At the r²SCAN level, B20 PtAl shows a volume of 15 A^3/atom.

According to vdW-DF2, PbO2 in Fm-3m (at 1.5 GPa) has a calculated bandgap energy of 0.0 eV. In the lab, PbO2 (β, P42/mnm) at ambient pressure shows an optical gap of 1.7 eV.

At the r²SCAN level, LaRhSi2 in Cmcm (+2% uniaxial strain along [010]) shows a volume of 19 A^3/atom.

According to OFR2, FeCl2F6 in R-3 (remark: doubtful: it includes the strain energy of another functional's geometry) has an enthalpy of formation of -1.3 eV per atom.

At the LDA level, LiNbO3-type zinc metagermanate in R3c shows a median photon energy hν for optical transitions of 9.117 eV.

At the HSEsol level, V2GaC MAX phase shows a volume of 11 A^3/atom.

At the HSE06 level, Pb2SnS2Te in P-3m1 shows a calculated minimum direct energy gap of 0.597 eV.

According to PBEsol+D3, AlIn2Se3 in P1 (+3.6% uniaxial strain along [010]) has a calculated minimum direct energy gap of 0.620 eV.

At the GFN1-xTB (tight binding) level, Ge3Si4C3 in Cm (+1.5% biaxial strain in the (100) plane) shows a calculated bandgap energy of 0.2 eV.

According to GGA-PBEsol, Zr3Pd2Ni2Bi2Sb2 in Pm has a volume of 20 A^3/atom.

According to LDA, Sr2CuH6 in P-3m1 (remark: doubtful: it includes the strain energy of another functional's geometry) has an enthalpy of formation of -0.5 eV per atom.

At the LDA level, WC-type molybdenum monocarbide shows a near-Fermi-level density of states (DOS, window half-width ≈ 0.2 eV) of 0.217 states/eV per atom, an average electron speed at the Fermi level of 5.568 10⁵ m/s, an arithmetic mean of the Voigt and Reuss shear moduli of 266.7 GPa, a Young's modulus E in the Hill approximation of 652.5 GPa, an elastic stiffness coefficient c11 of 680.7 GPa and an elastic stiffness coefficient c12 of 240.4 GPa.